beta-Al2TiO5 in Cmcm, #63, Ru_Al, 1 of 12 replaced by LDA => calculated occupied-unoccupied gap 0.139 eV
WIr(110) in P4/mmm, #123, 11.7 Å thick layer by HSE06 => DOS within ~0.2 eV of E_F 0.474 states/eV per atom
CdIn2SeTe3 in P1, #1, V_In^{0} (site 1 of 2), relative to the pure elements, supercell of 35 atoms by BEEF-vdW (remark: doubtful: it includes the strain energy of another functional's geometry) => E_f 2.54 eV
V6RhCo in Pm-3, #200, Co_V^{0}, relative to the pure elements, supercell of 32 atoms by MACE-MPA-0 (machine-learned potential) => E_f 0.32 eV
CuIrS2 in P2/m, #10 by HSE06 => minimum interatomic distance 2.194 Å
Cs2TaSI5 in I4mm, #107 by r2SCAN => lattice parameter along the a axis 8.099 Å, cell parameter along the c axis 11.79 Å
Ni6InSn in P-6m2, #187, B_i^{0}, 24 atoms/cell by r2SCAN => DOS within ~0.4 eV of E_F 0.708 states/eV per atom
TiTa4C4 in I4/m, #87 by rev-vdW-DF2 => DOS within ~0.4 eV of E_F 0.405 states/eV per atom
CdZn2O3(110) in I4/mmm, #139, 6.7 Å thick layer by r2SCAN => electron affinity χ 4.22 eV
Ru2RhCoAl4(11-20) in R3m, #160, 10.4 Å thick layer by SevenNet-0 (machine-learned potential) => surface energy 2.21 J m⁻²
ZrMoSeTe3 in P3m1, #156, I_Te (site 3 of 3), 1 of 12 replaced by r2SCAN+SOC (remark: doubtful: it includes the strain energy of another functional's geometry) => substitutional energy -0.48 eV
NbCo2Ni2Ag in Imm2, #44 by HSE06 => DOS within ~0.4 eV of E_F 0.368 states/eV per atom, spin polarisation of the electronic states near the Fermi level -5.62 %, largest on-site spin moment 1.976 Bohr magnetons
PH4I in P4/nmm, #129, Sb_P, 1 of 8 replaced by SCAN+rVV10 (remark: doubtful: it includes the strain energy of another functional's geometry) => substitutional energy 2.14 eV
Sr4Ca3, (110)-oriented film, ~10 Å thick ({110} of the parent cubic lattice) by LDA => DOS within ~0.2 eV of E_F 1.230 states/eV per atom
Pt11Al5 in P2/m, #10, Pd_Pt (site 1 of 7), 1 of 22 replaced by PBEsol => substitutional energy 0.05 eV
BaV2CoO8 in P-3, #147 by PBEsol => DOS within ~0.4 eV of E_F 0.358 states/eV per atom, spin polarisation of the electronic states near the Fermi level -76.44 %, largest on-site spin moment 0.695 Bohr magnetons
V8Au(110) in I4/mmm, #139, 12.5 Å thick layer by HISS => electron work function 4.59 eV
HfAgCuIn, (110)-oriented film, thickness ≈ 14 Å by LDA => electron work function 4.64 eV
NbW3S3Se5 in P3m1, #156 by HSE06 => DOS within ~0.4 eV of E_F 0.215 states/eV per atom
Fe7Ir in I4/mmm by MS-B86bl => DOS within ~0.4 eV of E_F 0.770 states/eV per atom, spin polarisation of the electronic states near the Fermi level 23.78 %, largest on-site spin moment 2.554 Bohr magnetons
NaIrS2(11-20) in P-3m1, #164, 9.1 Å thick layer by HISS => ionization potential 5.38 eV
BaAs2O6 in C2/c, #15, Sn_As (6-fold site), 1 of 8 replaced by mBEEF (remark: doubtful) => total magnetization of the cell 0.406 Bohr magnetons, largest on-site spin moment 0.079 Bohr magnetons
ScAg2In4 in P4/mmm, #123, Ga_In, 1 of 16 replaced by PBEsol => substitutional energy 0.02 eV
In2Ga3P3S3 in Pm, #6, V_Ga^{0} (next to 3 P and 1 S), 33 atoms/cell by HSE06 => calculated occupied-unoccupied gap 0.000 eV